Crystal; System; Functional; Remark; Result
Si dangling bond (backed by two Si and one O) with added O near the interface of HfO2/SiO2 on Si(001); 0.6 Å into the Si from interface 1, the upper (001) face of Si against SiO2; hybrid DFT (HSE06); "one site in one model; one charge is only metastable; a lower structure may be missing; the passivant also bonds to other atoms; this method missed its lab check"; transition level above valence band of Si (0/-1) -0.14 eV
missing Si atom close to the Si4O5N2/Si(001) heterointerface; 1.0 Å into the Si from interface 1, at a site bonded to 1 O + 3 Si; HISS; "one site in one model; one charge is only metastable; its rebonding leaves an atom further out short of a bond; the same calculation in HSE06 missed its lab check"; transition level above valence band of Si (+2/+1) -0.22 eV
oxygen vacancy near the SiO2/Si(111) interface; 2.4 Å into the amorphous SiO2 from interface 1, at a site bonded to 2 Si; DFT (r2SCAN); "one site in one model; one charge is only metastable; its rebonding leaves an atom further out short of a bond; the same calculation in HSE06 missed its lab check"; transition level above valence band of Si (+2/0) -0.57 eV